r2SCAN run on Ba₂ScNbO₆ [#123], ε_[110] = -0.5%, uniaxial finished: lattice constant a = 4.109 Å, lattice constant c = 8.314 Å, density = 6.017 g/cm³, mean distance to the nearest neighbour = 2.171 Å, shortest distance from Nb to its first shell of neighbours = 1.940 Å, longest distance from Nb to its first shell of neighbours = 2.054 Å